{"compound": "hexagonal Ni₃InBi(112̄0) surface", "space_group": "P6̄m2", "system": "6.4-Å-thick slab", "method": "r²SCAN", "mean NN distance [Å]": 2.524, "film thickness measured between the outermost atomic centers [Å]": 4.871, "minimum distance between any two atoms [Å]": 2.442}
{"compound": "rhombohedral Cu₆Zn(101̄1) surface", "space_group": "R3̄", "system": "4.2-Å-thick slab", "method": "r²SCAN", "mean NN distance [Å]": 2.437, "film thickness measured between the outermost atomic centers [Å]": 3.287, "minimum distance between any two atoms [Å]": 2.413}